DFT results

bismuth-I | PBE (remark: doubtful) | density of states within about 0.2 eV of the Fermi level 0.056 states/eV per atom
ordered Hf0.5Zr0.5H2 (C2/m), (010) surface plane, thickness t = 3.5 Å | r2SCAN | density of states within about 0.2 eV of the Fermi level 0.405 states/eV per atom
AlSb (aluminum antimonide) (I-4m2), (100) surface plane, thickness t = 5.5 Å | r2SCAN | density of states within about 0.2 eV of the Fermi level 0.292 states/eV per atom
Ti (titanium) (Fm-3m), (110) surface plane, thickness t = 12.9 Å | r2SCAN | density of states within about 0.2 eV of the Fermi level 1.389 states/eV per atom
Th2Ag, film, in (101) orientation,, about 9 Å thick, with gold in place of the outermost silver | PBEsol | density of states within about 0.2 eV of the Fermi level 1.341 states/eV per atom
CoPd (P-6m2), (11-20) surface, 5.3 Å film | PBEsol | density of states within about 0.2 eV of the Fermi level 1.388 states/eV per atom | spin polarisation near the Fermi level -78.60 % | largest spin moment on one atom 1.998 μB
CaNiGeH (P4/nmm), (100) surface, 7.9 Å film | PBEsol | density of states within about 0.2 eV of the Fermi level 0.200 states/eV per atom
ordered Hf0.8Ti0.2N (I4/mmm), (110) surface plane, thickness t = 8.9 Å | r2SCAN | density of states within about 0.2 eV of the Fermi level 0.436 states/eV per atom
ordered MoS0.75Te1.25 (Pm), two-dimensional crystal, layer count 2 | LDA | density of states within about 0.2 eV of the Fermi level 0.342 states/eV per atom
delafossite PdCoO2 (R-3m), (11-20) surface, 4.3 Å film | PBEsol | density of states within about 0.2 eV of the Fermi level 0.974 states/eV per atom
Nb2Se3 (P21/m), (010) surface plane, thickness t = 6.9 Å | PBE | density of states within about 0.2 eV of the Fermi level 0.456 states/eV per atom
ordered Ba0.5Sr0.5PtSb3 (Amm2), (110) surface plane, thickness t = 8.0 Å | r2SCAN (remark: doubtful) | density of states within about 0.2 eV of the Fermi level 0.426 states/eV per atom